Computed values

With DFT (PBEsol), we obtain for Hf substituting for Ti in TiCo2Al2 in I4/mmm (1 in 5) (remark: doubtful: the average over energy may be far from the value at the Fermi level itself, and can even change the other way) an electronic density of states near the Fermi level (within about 0.4 eV) of 0.940 states/eV per atom and an electron spin polarization in an energy window around EF of -30.61 %.
With SCAN+rVV10, we obtain for cubic MgCa3Sr in Pm-3m, #221 an electronic density of states near the Fermi level (within about 0.4 eV) of 1.015 states/eV per atom.
With DFT (PBEsol), we obtain for indium substituting for tin (InSn) in triclinic Sn2CuLa8 in P-1, #2 (1 of 6 replaced) an electronic density of states near the Fermi level (within about 0.4 eV) of 1.171 states/eV per atom.
With mBEEF, we obtain for a neutral C interstitial in La2H5 in I41/amd (28-atom cell) an electronic density of states near the Fermi level (within about 0.4 eV) of 0.011 states/eV per atom.
With hybrid DFT (HSE06), we obtain for the (001) facet of orthorhombic CrHf2N3 in Immm, #71 (slab thickness = 9.2 Å) (remark: doubtful: it includes the strain energy of another functional's geometry) a surface formation energy of 2.9 J/m2.
Calculations on the (001) facet of tetragonal NdTeCl in P4/nmm, #129 (slab thickness = 8.0 Å) with hybrid DFT (HSE06) yield a largest on-site spin moment of 2.872 Bohr magnetons.
With hybrid DFT (HSE06), we obtain for monoclinic NiFeBaP2 in C2, #5 an electronic density of states near the Fermi level (within about 0.4 eV) of 0.320 states/eV per atom, an electron spin polarization in an energy window around EF of -0.94 % and a largest on-site spin moment of 3.002 Bohr magnetons.
Calculations on the (10-10) facet of rhombohedral Sn3CdSe4 in R-3m, #166 (slab thickness = 4.8 Å) with DFT (r2SCAN) (remark: doubtful: the cells may differ in a second way, such as a distortion that only some of them made, so their differences needn't come from the stated change) yield an electron affinity of 4.0 eV.
Calculations on Cd substituting for Ag in IrAgCu6 in P4/mmm (1 in 4) with DFT (PBEsol) yield an electronic density of states near the Fermi level (within about 0.4 eV) of 0.584 states/eV per atom.
Calculations on tetragonal BiPb2Pd10Sb in I4/mmm, #139 with OFR2 yield an electronic density of states near the Fermi level (within about 0.4 eV) of 0.395 states/eV per atom.
Calculations on rhodium substituting for aluminum (Rh_Al) (site 2 of 2) in D022 Al3V in I4/mmm, #139 (1 of 27 replaced) with DFT (PBEsol) yield a substitutional energy of -0.4 eV.
With r²SCAN+rVV10, we obtain for the (010) facet of monoclinic CuScSrTe3 in P2_1/m, #11 (slab thickness = 6.3 Å) a surface formation energy of 0.8 J/m2.